Computed values

* MgScInS4 [P2/c], (010) surface: r2SCAN+rVV10 specific surface energy 0.99 J/m^2
* Mn3NiSb3(001) surface [#62]: r²SCAN specific surface energy 0.88 J/m^2
* BaZn4S5 [P213]: HSE06 theoretical minimum direct energy gap 3.14 eV
* AuCuTi2 [#129]: r²SCAN rigidity modulus 62 GPa, Young modulus 163 GPa
* TiSn3O8 [Immm]: r2SCANh net spin moment 0.00 Bohr magnetons per atom
* As32In30MnSi [#215]: r2SCAN+rVV10 crystal density 5.54 g cm⁻³, decomposition energy ΔEd (compound minus competing phases) 13 meV atom⁻¹, cohesion energy 3.24 eV per atom, DOS at EF 0.00 per eV per atom
* Mg2Ru [#189]: r²SCAN formation energy 0.11 eV per atom
* Al2As4KS10Tl [#1]: r²SCAN bulk modulus 14 GPa
* HgMn4O24Te4Y2 [#11]: r2SCAN+U theoretical Eg 2.64 eV
* Co7Hf4Si4 [#215]: r²SCAN rigidity modulus 83 GPa, Young modulus 217 GPa
* Bi6Se [#166]: r2SCAN+D4 formation energy -0.09 eV per atom
* La12O28ReTa3 [#6]: r2SCANh (remark: the magnetic order is undecided) largest atom-resolved magnetic moment 0.87 μB, Js 0.04 T
* Hf2N3Sn4Ti3(0001) surface [#160]: r²SCAN specific surface energy 0.40 J/m^2
* AlBe2CuO4 [#164]: r2SCAN+U formation energy -2.71 eV per atom
* Bi5CsNi4Te2Y6 [#166]: r2SCAN+rVV10 formation energy -0.99 eV per atom
* Mg21N30Ta10 [#8]: GGA-PBEsol crystal density 7.17 g cm⁻³, decomposition energy ΔEd (compound minus competing phases) 83 meV atom⁻¹, DOS at EF 0.12 per eV per atom